Simulation summary

Compound & Space group & Functional & Direction-averaged hole mass from HSE06 [m₀] \\
\hline
Cu$_{2}$Al$_{2}$Te$_{3}$Se & #5 & HSE06 with spin-orbit coupling where it matters, averaged at 300 K, over all directions & 0.54 \\
Cu2HgSiSe4 & Pmn21 & HSE06 with spin-orbit coupling where it matters, averaged at 300 K, over all directions & 0.74 \\
ZnBe$_{2}$Te$_{3}$ & #9 & HSE06 with spin-orbit coupling where it matters, averaged at 300 K, over all directions & 0.43 \\
BaCu$_{2}$S$_{2}$ & #139 & HSE06 with spin-orbit coupling where it matters, averaged at 300 K, over all directions & 1.25 \\
Ag$_{3}$PS$_{4}$ & #31 & HSE06 with spin-orbit coupling where it matters, averaged at 300 K, over all directions & 0.99 \\
LiNbO3-type ZnSnO$_{3}$ & - & HSE06 with spin-orbit coupling where it matters, averaged at 300 K, over all directions & 3.44 \\
CaBe$_{2}$N$_{2}$ & #140 & HSE06 with spin-orbit coupling where it matters, averaged at 300 K, over all directions & 2.29 \\
ordered CdTe$_{0.875}$Se$_{0.125}$ & #216 & HSE06 with spin-orbit coupling where it matters, averaged at 300 K, over all directions & 0.53 \\